At the revTPSS level, Al4Zr2C5 (R-3m) shows a D(E) averaged from about 0.4 eV below to about 0.4 eV above EF of 0.172 states/eV per atom.
At the PET-MAD-S 1.6 (machine-learned potential) level, TaNbWMo (F-43m) shows a volume per atom of 16.9 Å3/atom.
At the r2SCAN meta-GGA level, Y7Sc7Te2Se12 (P1) (close pair) shows a minimum Te–Te separation of 3.694 Å.
According to DFT (PBEsol), a (010) slab of YbBr2 (ytterbium(II) bromide) (Pbcn) (8.1 Å slab) has an ionization potential (IP) of 3.46 eV.
According to HSE06 hybrid DFT, a neutral indium antisite on the gallium site (In_Ga) in YIrInGa4 (P4/mmm) (28-atom simulation cell) has a D(E) averaged from about 0.4 eV below to about 0.4 eV above EF of 0.241 states/eV per atom.
According to HSE06 hybrid DFT, the (101) surface of Ti5ZnSb2 (I4/mcm) (6.9 Å film) (remark: doubtful: it includes the strain energy of another functional's geometry) has a γ_surf of 1.68 J/m^2.
At the DFT (PBEsol) level, a zirconium-for-strontium substitution (Zr_Sr) (next to 12 Al, 1 Ca and 3 Sr) in Sr3CaAl8 (Cm) (substitution level 1/9) shows a D(E) averaged from about 0.4 eV below to about 0.4 eV above EF of 0.508 states/eV per atom.
According to CAM-B3LYP, a neutral oxygen interstitial (O_i) in Ag2AuGaF6 (C2/m) (30-atom simulation cell) has a calculated widest DOS gap near the Fermi level EF of 4.746 eV, a calculated E_LUMO − E_HOMO of 4.746 eV, a M_tot per cell of 2 Bohr magnetons and a maximum spin magnetic moment on a single atom of 0.789 Bohr magnetons.
According to DFT (PBEsol), C15 EuIr2 has a magnetic moment of 2.07 μ_B/atom.
At the HSE06 hybrid DFT level, a neutral phosphorus monovacancy (V_P) (site 2 of 3) in Ga3P2As (C222) (vs. pure elements, 24 atoms/cell) (remark: doubtful: it includes the strain energy of another functional's geometry) shows a formation energy E_f of 3.69 eV.
At the r2SCAN meta-GGA level, a (11-20) slab of TiSiC2 (P3m1) (8.1 Å slab) shows a calculated direct band gap of 1.226 eV.
At the SevenNet-l3i5 (machine-learned potential) level, a fluorine-for-oxygen substitution (F_O) (site 3 of 3) in Gd2Ge2O7 (gadolinium pyrogermanate) (C2/m) (substitution level 1/21) shows a substitution energy E_sub of 0.08 eV.
According to r2SCAN meta-GGA, a neutral germanium monovacancy (V_Ge) (next to 4 Ge) in Ge4Si (I41/amd) (50-atom supercell, Si-rich conditions) (remark: doubtful) has a formation energy E_f of 3.06 eV.
When CdSe (wurtzite, P63mc) is measured, the electron affinity is 4.95 eV (300 K). According to DFT (PBEsol), the (10-10) surface of wurtzite CdSe (P63mc) (11.2 Å film) has an EA of 4.56 eV.
According to DFT (PBEsol), Ge substituting for B (next to 3 N) in B5N4As (Imm2) (1 in 25) has a cell length a of 2.734 Å, a cell parameter along the b axis of 14.14 Å, a cell parameter along the c axis of 3.816 Å, a doped-site bond distance d_avg, averaged over the 3 nearest neighbours of 1.836 Å and a per-atom volume change ΔV/V0 of 3.085 %.
According to PET-OMAD-S (machine-learned potential), a germanium-for-silicon substitution (Ge_Si) (6-fold site) in Ni3Si4 (R-3m) (substitution level 1/16) has a substitution energy E_sub of 0.27 eV.
At the DFT (PBEsol) level, Cd substituting for Hg (5-fold site) in HgTeO3 (P-1) (1 in 8) (remark: doubtful: the cell isn't fully relaxed) shows a calculated widest DOS gap near the Fermi level EF of 2.172 eV and a calculated E_LUMO − E_HOMO of 2.172 eV.
According to r2SCAN meta-GGA, Mg6SeS5 (Pm) has a volume per atom of 23.1 Å3/atom.
At the r2SCAN meta-GGA level, the (0001) surface of TaRu3 (R-3m) (21.9 Å film) shows a mean NN distance of 2.638 Å, a slab thickness between the outermost nuclei of 19.72 Å and a shortest interatomic contact of 2.554 Å.
According to DFT (PBEsol), Ba6PtAs2 (C2/m) has a volume per atom of 47.9 Å3/atom.
At the r2SCAN+SOC level, a neutral Cs vacancy in CsAgF3 (Cmmm) (30-atom cell, from the pure elements) shows a formation energy E_f of 5.46 eV.
According to GW (G0W0@r2SCAN), PdSnS (P213) has a calculated band-gap energy of 0.50 eV.
At the HSE06 hybrid DFT level, a gold-for-titanium substitution (Au_Ti) (15-fold site) in D88 pentatitanium trisilicide (substitution level 1/20) shows a substitution energy E_sub of 1.59 eV.
According to r2SCAN+D3(BJ), PdCuBr6 (C2/m) has a volume per atom of 26.9 Å3/atom.
At the r2SCAN meta-GGA level, Mg3Ge2 (P4/mbm) shows a volume per atom of 19.8 Å3/atom.
According to BEEF-vdW, a (10-10) slab of LaCuGa (P-62m) (6.1 Å slab) has a WF of 2.84 eV.
According to r2SCAN meta-GGA, a (010) slab of WTi2VC4 (C2/m) (6.0 Å slab) has a mean NN distance of 2.011 Å, a slab thickness between the outermost nuclei of 4.579 Å and a shortest interatomic contact of 1.921 Å.
At the PET-OMAD-S (machine-learned potential) level, a tin-for-tungsten substitution (Sn_W) in BaW4O12 (Im-3m) (substitution level 1/8) shows a substitution energy E_sub of 2.74 eV.
According to DFT (PBEsol), Ag2MnSbSe4 (Pmn21) has a D(E) averaged from about 0.4 eV below to about 0.4 eV above EF of 0.306 states/eV per atom, a spin polarization near the Fermi level of 77.09 % and a maximum spin magnetic moment on a single atom of 3.617 Bohr magnetons.
According to r2SCAN+SOC, a cadmium-for-palladium substitution (Cd_Pd) in PdTl2 (I4/mcm) (substitution level 1/8) has a D(E) averaged from about 0.4 eV below to about 0.4 eV above EF of 0.418 states/eV per atom.
At the PET-OMAD-S (machine-learned potential) level, In5N2As2Sb (R3m) shows a wavenumber of the lowest-lying optical phonon at the Brillouin zone centre (negative if imaginary) of 24.04 cm⁻¹.
According to HSE06 hybrid DFT, Y6Ge2SbSe3 (P-1) has a D(E) averaged from about 0.4 eV below to about 0.4 eV above EF of 0.187 states/eV per atom.